Computed values

We ran rev-vdW-DF2 on the reaction CHCCHCHCHO* + O* → CHCCHCHCO* + OH* on the Pt(111) surface (remark: not checked against measurements) and found that its energy of reaction with all species adsorbed separately is -0.69 eV.

We ran HSE06 on V_O+S near the SiO2/4H-SiC polar-face interfaces (0.9 Å into the amorphous SiO2 from interface 1, the Si face (0001) of 4H-SiC against SiO2) (remark: one site in one model; this method missed its lab check) and found that its isotropic part of the 33S hyperfine tensor at the atom with the largest spin, charge state +1 is 30.1 MHz.

When the reaction SiCl3N(C(CH3)(NCH(CH3)2))(CH(CH3)2)* → iPr-amd* + SiCl3* on Ni/Si-terminated NiSi(010) (axes b < a < c) (iPr-amd: N,N'-diisopropylacetamidinate) is calculated with RPBE//rev-vdW-DF2 (remark: a lower, chelated state may have been missed; the path may rise further; may include a sideways shift of the top layer, which this method favours; only an estimate, as no saddle converged; the reactant is unbound in this method, so this means little), the energy barrier for the surface reaction from the adsorbed initial state is 1.56 eV.

When diamond(111), with one H on each top C atom, after replacing 9.1 H per nm² by F (0.88 nm² slab cell) is calculated with r²SCAN+rVV10, the Bader charge state (average net charge) of newly added F attached to 1 C is -0.65 e and the average F-C distance for added F with 1 bonded C neighbors is 1.395 Å.

When an In atom (bonded to 6 O; 3.63 Å from the defect) at an O vacancy (charge +2; the missing O was bonded to 2 In and 2 Ga; nearest metals Ga at 2.3 Å, In at 2.4 Å, Ga at 2.4 Å, In at 2.4 Å and Ga at 3.3 Å) in a-InGaO (In:Ga = 1:2) is calculated with r²SCAN (remark: such values missed their lab check, which had only other elements; a learned potential made the glass), the C_Q(¹¹⁵In) is -324 MHz and the electric-field-gradient (EFG) asymmetry η is 0.26.

When the recoil ejection of Mo from the surface of monolayer of MoS2, then modified (S replaced by O: 8.6 per nm²) (kick along the outward normal to the Mo atom, which has 3 Mo-S and 3 Mo-O bonds to the surface and lies 1.63 Å below the highest atom, 1.40 nm² cell at 0 K) is calculated with r²SCAN, the pre-kick mean Mo-S bond length to the surface is 2.41 Å, the pre-kick mean Mo-O bond length to the surface is 2.12 Å, the pre-kick Bader charge of the kicked Mo is 1.48 e, the pre-recoil average Bader net charge of the oxygen atoms bonded to it is -0.95 e and the pre-recoil average Bader net charge of the sulfur atoms bonded to it is -0.53 e.

We ran PBEsol on r²SCAN geometries on vacancy-mediated beryllium diffusion in trigonal CTa2 (P-3m1, No. 164) (substitutional on the Ta site, paired with V_Ta) (remark: the same calculation in r2SCAN missed its lab check) and found that its Q at fixed vacancy concentration is 2.35 eV.

We ran r²SCAN with HSE06 band edges on interstitial gold (Au_i) in HfO4Zr (P21, No. 4) (chemically ordered alloy, growth conditions giving the lowest formation energy, Δμ(Au) = 0 eV with respect to elemental Au) (remark: a lower state may be missing; not checked against measurements) and found that its formation energy in the +3 charge state with the Fermi level at the valence band maximum is 0.77 eV, its formation energy in the +2 charge state with the Fermi level at the valence band maximum is 2.50 eV, its formation energy in the +1 charge state with the Fermi level at the valence band maximum is 4.10 eV, its formation energy in the 0 charge state with the Fermi level at the valence band maximum is 7.67 eV, its formation energy in the -1 charge state with the Fermi level at the valence band maximum is 10.64 eV and its formation energy ΔEf with the Fermi level at the center of the bandgap is 6.95 eV.

We ran LAK ΔSCF on r²SCAN geometries on the O atom (of those within 4 Å) whose 1s level changes most at an O vacancy holding two H (charge 0) in amorphous In-Ga-Zn oxide (In:Ga:Zn = 1:2:1) (remark: not checked against measurements; a learned potential made the glass; some sites include a lasting rearrangement of the glass) and found that its O 1s BE shift vs. the defect-free film's O mean (average of 8 sites) is -0.34 eV, its O 1s binding energy minus its mean over O atoms in the defect-free film, lowest of 8 sites is -0.83 eV, its highest of 8 site-resolved oxygen 1s binding-energy shifts, with the oxygen mean in the defect-free film taken as zero is 0.27 eV and its 1σ spread of the O 1s core-level binding-energy shift over 8 sites is 0.41 eV.

When cyclo[CCCHCHCH] on ZrAl3(110) (D0₂₃ phase), Al-terminated is calculated with rev-vdW-DF2, the d_min(C–Al), adsorbate C to surface Al is 2.02 Å, the d_min(C–Zr), adsorbate C to surface Zr is 2.50 Å, the longest intra-adsorbate C-C bond length is 1.47 Å and the longest C–H bond in the adsorbed species is 1.10 Å.

We ran harmonic transition-state theory on RPBE//rev-vdW-DF2 on the decomposition of COH* into CO* and H* over the Mo/Si-terminated (110) facet of MoSi2 in its tetragonal phase and found that its log10 k_fwd (s⁻¹) at 200 °C is 4.5, its log10 k_fwd (s⁻¹) at 300 °C is 5.9, its log10 k_fwd (s⁻¹) at 400 °C is 7.0 and its log10 of the reverse reaction rate per site in s⁻¹ at unit coverages and 300 °C is -3.8.

When a near-interface Si dangling bond backed by three Si, HfO2 on Si(001) (0.7 Å into the Si from interface 2, the lower (001) face of Si against HfO2, total charge 0, reaction: Si-H + H2O → Si-OH + H2) is calculated with HISS (remark: one path at one site in one model; an end point may not be fully relaxed; more than one step, with one saddle converged; not checked against measurements), the relative energy of the transition structure (zero: neutral passivated defect alone + gaseous H2O) is 0.28 eV.

We ran RPBE-D3//r²SCAN+rVV10 on HNMe2 adsorbed on α-quartz SiO2(10-10) with 7.6 vicinal silanols per nm² (not dissociated, surface concentration 0.76E14 cm-2) (remark: the same calculation in r2SCAN+rVV10 missed its lab check; at best metastable, as a reacted form is lower in r2SCAN+rVV10) and found that its electronic adsorption energy ΔE_ads, exothermic negative is -0.79 eV.

We ran HSE06 on r²SCAN+rVV10 geometries on planar-constrained layered-hexagonal ZnO:Se (Se on 2.08% of anion sites) (unstrained Zn48O47Se supercell) (remark: not checked against measurements) and found that its energy relative to the wurtzite-type (B4) structure is 141.4 meV per formula unit.

We ran HSE06 on a substitutional tin impurity at the zinc site (Sn_Zn) in cubic TeZn (total magnetic moment 0 μB for q = +2 and 1 μB for q = +1) (remark: such values missed their lab check) and found that its photoluminescence linewidth at 0 K for recombination of a conduction-band electron with the defect in charge state +2 is 0.18 eV and its luminescence band width at 0 K for capture of a hole by the defect with charge +1 is 0.16 eV.

When an In atom (bonded to 5 O at 2.11 to 2.38 Å; 4.4 Å from the defect's centre; 0.7 Å into the amorphous Al2O3 from the interface) at an O vacancy with added H (charge +3; 3.4 Å into the amorphous Al2O3 from the interface) in a stack of Al2O3 on InGaZnO4 (both amorphous) is calculated with r²SCAN ΔSCF on HSE06 geometries (remark: atoms' shifts narrowly missed their lab check; one small model of the interface; includes a wider rearrangement of the stack; atoms move off their sites; the passivant doesn't stay bonded at the defect), the ΔEB(In 3d) relative to the same atom in the defect-free system is 0.75 eV.

We ran r²SCAN ΔSCF on HSE06 geometries on a Si atom (bonded to 4 N at 1.64 to 1.81 Å; 1.6 Å from the defect's centre; 4.3 Å into the amorphous Si3N4 from the interface at the N face (000-1) of Al0.25Ga0.75N) at an N dangling bond (backed by two Si) (charge -1; 3.5 Å into the amorphous Si3N4 from the interface at the N face (000-1) of Al0.25Ga0.75N) in a stack of Si3N4/Al0.25Ga0.75N system (polar Al0.25Ga0.75N orientations) (remark: atoms' shifts narrowly missed their lab check; one small model of the interface; the frozen core made Si's shifts 12% too large in test molecules) and found that its core-level shift (CLS) of Si 2p from its mean binding energy inside the pristine (defect-free) amorphous Si3N4 is -1.04 eV.

When the etch step (*Si)2(*SiH)Si• + CHF3(g) → (*Si)2(*SiH)SiF + CHF2(g) (the dangling bond taking F from CHF3) on H-terminated Si(100)-(2×1) (one H per dimer atom) (A_cell = 1.18 nm²) is calculated with r²SCAN+rVV10 (remark: this method missed its lab check on barriers; semilocal DFT tends to lower or remove radicals' barriers), the E_act (adsorbed reactants → TS) is 1.18 eV, the transition-state energy minus the sum of the isolated reactant energies is 0.98 eV, the Ea,rev (from adsorbed products) is 1.56 eV and the overall Ea (max. rise from any state to a later one, incl. desorption) is 1.18 eV.

When an ordered monolayer of the alcohol C4H10O (R-OH → RO* + H*, R = butyl, H* on a surface anion) on unpassivated (110) face of rutile-structured SnO2 (packing density 4.66 molecules/nm², 2 per supercell) is calculated with BEEF-vdW on rev-vdW-DF2 geometries (remark: this kind of calculation missed its lab check; sensitive to the slab's thickness; such changes were mostly too negative; protons moved, so the layer isn't quite the equation's product), the coating-induced work function change Δφ from the vacuum level shift under flat-band conditions is -2.14 eV.

We ran r²SCAN+rVV10 on a free-standing (100) film of 6 cation layers cut from polar orthorhombic (Pca21) ZrO2 (polar axis c, 1×2 cell, bare, doped with 1 Ta for Zr and 1 N for O per 51 Å² cell, dopants in the second cation layer) (remark: not checked against measurements; the doped film is only metastable) and found that its smallest Ta-to-N distance r_min is 1.95 Å and its mean change in the vectors of bonds distant from the dopant sites is 0.01 Å.

When the elementary step Ta(N(CH3)2)5(NH3)(ads) → Ta(N(CH3)2)5(NH2)(ads) + H(ads) on N-terminated ε-TaN(10-11) is calculated with rev-vdW-DF2 (remark: this method puts whole depositions too far uphill), the energy of reaction with all species adsorbed separately is -2.11 eV.

When diffusion of Ag along the (10-11)[1-210] symmetric tilt GB in hcp Ru is calculated with RPBE (remark: the same calculation in r2SCAN missed its lab check), the Em of the Ag–vacancy complex on Ru sites, ∥ [1-210] is 2.00 eV and the Em of the Ag–vacancy complex on Ru sites, ∥ [10-1-2] is 2.59 eV.

When the reaction NH* → H* + N* on Al/Co-terminated CoAl(110) precovered with 14.3 Al per nm² (0.91 nm² cell) is calculated with optB88-vdW//rev-vdW-DF2 (remark: not checked against measurements; the surface itself rearranges), the energy of reaction with all species adsorbed separately is -0.20 eV.

We ran ωB97M-V/SMD//B3LYP-D4 on the first saddle point for oxidation of the Si-Si bond of Si(OH)3-SiH2SiH3, a cluster model of silicon, by the HO2⁻ anion in water (3 further explicit waters, etchant at 1 mol/L, multistep oxidation; at this point: Si-O forms) and found that its WBI of the Si–Si bond to the leaving group is 0.87, its charge of the central Si in Knizia's intrinsic atomic orbital scheme is 1.53 e, its partial charge on the leaving silicon from intrinsic atomic orbital analysis is 0.11 e and its Si-O WBO (bond being formed) is 0.20.